{"compound": "nickel phosphate (Ni3(PO4)2)", "space_group": "#14", "method": "r2SCAN+U", "average discharge voltage to a 1.5 V cutoff vs. Li metal [V]": 2.77, "Li storage capacity down to 1.5 V [mAh/g]": 439, "volumetric change when discharged against lithium to a 1.5 V cut-off [%]": 20, "capacity fraction attributable to Ni if fully reduced [%]": 100}